Cu2Si (C2/m) by DFT-r2SCAN => average partial charge on copper by Bader partitioning -0.03 e, average partial charge on silicon by Bader partitioning 0.06 e
OsKONBr5 (P-1) by r2SCAN+rVV10 => average partial charge on potassium by Bader partitioning 0.86 e, average partial charge on osmium by Bader partitioning 1.38 e, average partial charge on oxygen by Bader partitioning -0.34 e, average partial charge on nitrogen by Bader partitioning 0.16 e, average partial charge on bromine by Bader partitioning -0.41 e
FrPd2Cl8 (P2/m) by r2SCAN+rVV10 => average partial charge on francium by Bader partitioning 0.90 e, average partial charge on palladium by Bader partitioning 0.97 e, average partial charge on chlorine by Bader partitioning -0.36 e
Au2RhMg (I4/mmm) by DFT-r2SCAN => average partial charge on magnesium by Bader partitioning 1.64 e, average partial charge on rhodium by Bader partitioning -0.32 e, average partial charge on gold by Bader partitioning -0.66 e
C10H9F2N3O (P-1) by r2SCAN+rVV10 => average partial charge on carbon by Bader partitioning 0.48 e, average partial charge on hydrogen by Bader partitioning 0.09 e, average partial charge on oxygen by Bader partitioning -1.25 e, average partial charge on nitrogen by Bader partitioning -1.01 e, average partial charge on fluorine by Bader partitioning -0.68 e
Ge3Sb4O12 (I-43d) by DFT-r2SCAN => average partial charge on germanium by Bader partitioning 2.51 e, average partial charge on antimony by Bader partitioning 2.06 e, average partial charge on oxygen by Bader partitioning -1.31 e
Zn2HgS3 (Fdd2) by DFT-r2SCAN => average partial charge on mercury by Bader partitioning 0.59 e, average partial charge on zinc by Bader partitioning 0.97 e, average partial charge on sulfur by Bader partitioning -0.84 e
Al3AuNi2Zr3 (P-62m) by DFT-r2SCAN => average partial charge on zirconium by Bader partitioning 1.50 e, average partial charge on nickel by Bader partitioning -2.35 e, average partial charge on gold by Bader partitioning -3.30 e, average partial charge on aluminum by Bader partitioning 1.16 e
C15H17NO5S2 (P21) by r2SCAN+rVV10 => average partial charge on carbon by Bader partitioning 0.25 e, average partial charge on hydrogen by Bader partitioning 0.14 e, average partial charge on oxygen by Bader partitioning -1.24 e, average partial charge on nitrogen by Bader partitioning -1.31 e, average partial charge on sulfur by Bader partitioning 0.65 e
MgNi2Zn (I4/mmm) by DFT-r2SCAN => average partial charge on magnesium by Bader partitioning 1.58 e, average partial charge on nickel by Bader partitioning -0.74 e, average partial charge on zinc by Bader partitioning -0.09 e
AuMgCa4 (C2/c) by DFT-r2SCAN => average partial charge on calcium by Bader partitioning 1.13 e, average partial charge on magnesium by Bader partitioning -2.24 e, average partial charge on gold by Bader partitioning -2.27 e
CrAlNiO4 (P41) by r2SCAN+U => average partial charge on nickel by Bader partitioning 1.33 e, average partial charge on aluminum by Bader partitioning 2.58 e, average partial charge on chromium by Bader partitioning 1.85 e, average partial charge on oxygen by Bader partitioning -1.44 e
AmOCl (P4/nmm) by DFT-r2SCAN => average partial charge on americium by Bader partitioning 2.06 e, average partial charge on oxygen by Bader partitioning -1.29 e, average partial charge on chlorine by Bader partitioning -0.77 e
PbNaRbSe2 (C2/m) by r2SCAN+rVV10 => average partial charge on rubidium by Bader partitioning 0.81 e, average partial charge on sodium by Bader partitioning 0.81 e, average partial charge on lead by Bader partitioning 0.82 e, average partial charge on selenium by Bader partitioning -1.22 e
Ti6RhS12 (C2/m) by DFT-r2SCAN => average partial charge on rhodium by Bader partitioning 0.52 e, average partial charge on titanium by Bader partitioning 1.80 e, average partial charge on sulfur by Bader partitioning -0.94 e
Pt5PdTe12 (C2/m) by r2SCAN+rVV10 => average partial charge on palladium by Bader partitioning -0.15 e, average partial charge on platinum by Bader partitioning -0.44 e, average partial charge on tellurium by Bader partitioning 0.19 e
RhPd3O6 (Cmmm) by DFT-r2SCAN => average partial charge on palladium by Bader partitioning 1.24 e, average partial charge on rhodium by Bader partitioning 1.36 e, average partial charge on oxygen by Bader partitioning -0.85 e
Ga3Pd4ScLa2 (P-4m2) by DFT-r2SCAN => average partial charge on lanthanum by Bader partitioning 1.54 e, average partial charge on scandium by Bader partitioning 1.47 e, average partial charge on palladium by Bader partitioning -1.09 e, average partial charge on gallium by Bader partitioning -0.06 e
Ba3InGaGe2 (Imm2) by DFT-r2SCAN => average partial charge on barium by Bader partitioning 1.19 e, average partial charge on indium by Bader partitioning -0.39 e, average partial charge on gallium by Bader partitioning -0.48 e, average partial charge on germanium by Bader partitioning -1.34 e
GaPd6Sc5 (Immm) by DFT-r2SCAN => average partial charge on scandium by Bader partitioning 1.61 e, average partial charge on palladium by Bader partitioning -1.36 e, average partial charge on gallium by Bader partitioning 0.11 e
Ga3Ti5S (P63/mcm) by DFT-r2SCAN => average partial charge on titanium by Bader partitioning 1.19 e, average partial charge on gallium by Bader partitioning -1.51 e, average partial charge on sulfur by Bader partitioning -1.45 e
Pt4Ni4Co5 (I4/m) by DFT-r2SCAN => average partial charge on cobalt by Bader partitioning 0.39 e, average partial charge on nickel by Bader partitioning 0.18 e, average partial charge on platinum by Bader partitioning -0.67 e
Sn4Ag3MgLa2 (P-4m2) by DFT-r2SCAN => average partial charge on lanthanum by Bader partitioning 1.54 e, average partial charge on magnesium by Bader partitioning 1.52 e, average partial charge on silver by Bader partitioning -0.63 e, average partial charge on tin by Bader partitioning -0.68 e
Zr3Au2Zn9 (Immm) by DFT-r2SCAN => average partial charge on zirconium by Bader partitioning 1.52 e, average partial charge on gold by Bader partitioning -1.10 e, average partial charge on zinc by Bader partitioning -0.26 e
Ga4Ag3 (P-1) by DFT-r2SCAN => average partial charge on silver by Bader partitioning -0.19 e, average partial charge on gallium by Bader partitioning 0.15 e
Al2AgSc (Pnma) by DFT-r2SCAN => average partial charge on scandium by Bader partitioning 1.47 e, average partial charge on silver by Bader partitioning -1.51 e, average partial charge on aluminum by Bader partitioning 0.02 e
Ta2Lu2O7 (Fd-3m) by DFT-r2SCAN => average partial charge on lutetium by Bader partitioning 2.24 e, average partial charge on tantalum by Bader partitioning 2.62 e, average partial charge on oxygen by Bader partitioning -1.39 e
Bi3Ba4O10 (I4/mmm) by DFT-r2SCAN => average partial charge on barium by Bader partitioning 1.59 e, average partial charge on bismuth by Bader partitioning 2.21 e, average partial charge on oxygen by Bader partitioning -1.30 e
Pd3NiCr (C2/c) by DFT-r2SCAN => average partial charge on chromium by Bader partitioning 0.99 e, average partial charge on nickel by Bader partitioning 0.18 e, average partial charge on palladium by Bader partitioning -0.39 e
Cs2Ge2S5 (C2/c) by r2SCAN+rVV10 => average partial charge on cesium by Bader partitioning 0.83 e, average partial charge on germanium by Bader partitioning 1.42 e, average partial charge on sulfur by Bader partitioning -0.90 e
AlAg6F8 (P-3m1) by DFT-r2SCAN => average partial charge on silver by Bader partitioning 0.63 e, average partial charge on aluminum by Bader partitioning 2.64 e, average partial charge on fluorine by Bader partitioning -0.80 e
Al7Cu2Ce2La (R-3m) by DFT-r2SCAN => average partial charge on lanthanum by Bader partitioning 1.37 e, average partial charge on cerium by Bader partitioning 1.05 e, average partial charge on copper by Bader partitioning -1.57 e, average partial charge on aluminum by Bader partitioning -0.05 e